Calculated properties

compound  system  theory  remark  harmonic wavenumber [cm-1]
OH-terminated α-cristobalite SiO$_2$(101) with 4.9 single Si-OH groups per nm²  band of the O-H stretch of weakly hydrogen-bonded OH bonded to Si (the lower in wavenumber of 2 such; one mode per cell) at the reacting site before the step Zr-O-H* + HfCl4 → Zr-O-HfCl3* + HCl (earlier: ZrCl4 binds at O-H and loses Cl as HCl, then H2O replaces the grafted group's Cl with OH, releasing HCl (three times)), simulation cell of 1.6 nm²  rev-vdW-DF2  such values missed their lab check in r2SCAN+rVV10  3529